DFT results

PW6B95-D3(BJ)//ωB97X-D3(BJ) run on reactant complex of the gas-phase oxidative addition Ir(acac)(CO) + CH3CH2I → Ir(C2H5)(acac)I(CO), singlet; acac: acetylacetonate (remark: not checked against measurements) finished: enthalpy at 298 K with respect to the infinitely separated reactants = -146.5 kJ mol⁻¹
PW6B95-D3(BJ)//ωB97X-D3(BJ) run on intermediate local minimum on the PES of the gas-phase insertion ScCl3 + SiF2 → Sc(SiClF2)Cl2, spin singlet, original and newly formed bonds coexisting (remark: not checked against measurements) finished: enthalpy at 298 K with respect to the infinitely separated reactants = -103.7 kJ mol⁻¹
PW6B95-D3(BJ)//ωB97X-D3(BJ) run on the reactant complex of the gas-phase abstraction ZrCl4 + SiCl3 → ZrCl3 + SiCl4, doublet (remark: not checked against measurements) finished: enthalpy at 298 K with respect to the infinitely separated reactants = -26.9 kJ mol⁻¹
PBE0-D3(BJ)//ωB97X-D3(BJ) run on product complex of the gas-phase ligand exchange Rh(acac)(cod) + Si2H6 → RhH(cod) + CH3C(O)CHC(CH3)OSiH2SiH3, singlet; acac: acetylacetonate, cod: 1,5-cyclooctadiene (remark: not checked against measurements) finished: enthalpy at 298 K with respect to the infinitely separated reactants = -36.0 kJ mol⁻¹